Computed values

According to DFT-r2SCAN, a (01-13)-oriented surface of lithium lanthanum phosphide Li₃LaP₂ [P-3m1, No. 164] has a surface energy σ of 0.77 J m-2.

According to a fit to the RPA's screening (on r2SCAN's bands), Mg3N2 [Ia-3] has a reciprocal screening length of 1.27 Å⁻¹.

According to DD-r2SCANH, TiSi2O6 [C2/c] has a computed band gap E_g of 6.76 eV.

According to DFT-r2SCAN, a (10-12)-oriented surface of titanium phosphide TiP [P6₃/mmc, No. 194] has an electron work function of 3.35 eV.

According to the study of adsorption in HSE06 (starting from r2SCAN's structures), a (001)-oriented surface of zirconium nickel germanide Zr₃NiGe₃ [C2/m, No. 12] has a HSE06-calculated oxygen adsorption energy ΔE_O of -1.099 eV.

At the DFT-r2SCAN level, RuZn₁₅O₁₂S₄ [Cm, No. 8] shows a calculated density of 5.41 g cm⁻³, a decomposition energy (negative if stable) of 150 meV/atom and an atomization energy per atom of 3.59 eV per atom.

According to DFT-r2SCAN, the hafnium selenide Hf₂Se₃ [Cc, No. 9] has an E_form of -1.45 eV per atom.

At the r2SCAN+rVV10 level, perovskite TiLaO₃ [Pnma, No. 62] shows an E_form of -3.59 eV per atom.

At the DFT-r2SCAN level, CsCl-type OsZr shows a compression modulus of 220 GPa.

According to DFT-HSE06, the potassium dysprosium sulfide KDyS₂ [R-3m, No. 166] (remark: 4f levels left out) has a computed E_g^dir of 3.97 eV and a computed band gap with SOC of 3.15 eV.

According to DFT-r2SCAN, the barium titanium niobium oxide Ba₆TiNb₄O₁₈ [R-3m, No. 166] (without spin polarization) has an E_form of -3.25 eV per atom.

According to r2SCAN+rVV10, SrTiP₂O₈ [C2/c, No. 15] has an E_form of -3.00 eV per atom.

At the the study of doping limits (r2SCAN, against HSE06's band edges) level, the bismuth indium oxide BiInO₃ [Pna2₁, No. 33] shows a CBM energy minus n-type Fermi-level pinning energy of 1.35 eV and a lowest Fermi level attainable by p-type doping, referenced to the VBM of 1.06 eV.

According to HSE06+D3, YIn7Sb24S48 [Cm] has a computed band gap E_g of 1.88 eV.

At the r2SCAN+rVV10 level, the zirconium molybdenum nitride Zr₇MoN₈ [Fm-3m, No. 225] shows an E_form of -1.81 eV per atom.

At the the study of adsorption in HSE06 (starting from r2SCAN's structures) level, a (100)-oriented surface of magnesium beryllium tin phosphide MgBeSn₂P₄ [I-4, No. 82] shows a HSE06 adsorption energy of CO of -0.85 eV.